rock-salt ZrN (Fm-3m) by SCAN (remark: doubtful: it includes the strain energy of another functional's geometry) => ΔE_f -1.97 eV/atom [experiment: formation enthalpy = -366 kJ/mol (cubic)]
PtNi3Si4 (Pm, no. 6) by DFT-PBE (remark: doubtful: it includes the strain energy of another functional's geometry) => ΔE_f -0.51 eV/atom
Cs2PbSnI5Br (Pmmm) by SevenNet-l3i5 (machine-learned potential) => ΔE_f -1.13 eV/atom
lanthanum yttriate (LaYO3) (P3m1, no. 156) by SevenNet-0 (machine-learned potential) => ΔE_f -3.47 eV/atom
Bi2Sb2Te3S3 (Cm, no. 8) by r2SCAN+D4 (remark: doubtful: it includes the strain energy of another functional's geometry) => ΔE_f -0.25 eV/atom
MoIr (P-6m2, no. 187) by PW91 (remark: doubtful: it includes the strain energy of another functional's geometry) => ΔE_f -0.20 eV/atom
AsPS3 (P2_1/c, no. 14), two-dimensional (2D) nanosheet, 1-layer-thick film by PET-OMat-S+D3(BJ) (machine-learned potential) => ΔE_f -0.14 eV/atom
CdAl2O4 (Cmcm) by SevenNet-0 (machine-learned potential) => ΔE_f -2.39 eV/atom [experiment: CdAl2O4 (phase not stated): formation enthalpy = -458.8 kcal/mol, or -2.842 eV/atom (298 K)]
SnPtSe4 (C2/m) by DFT-PBEsol (remark: doubtful: it includes the strain energy of another functional's geometry) => ΔE_f -0.38 eV/atom
SnZr3O4F6 (Fm-3m, no. 225) by SevenNet-0 (machine-learned potential) => ΔE_f -3.24 eV/atom
PtLiAgH2 (C2/c, no. 15) by PET-OMat-S (machine-learned potential) => ΔE_f -0.21 eV/atom
ordered Mg0.2Zn0.8O (R3m, no. 160) by DFT-r2SCAN => ΔE_f -1.87 eV/atom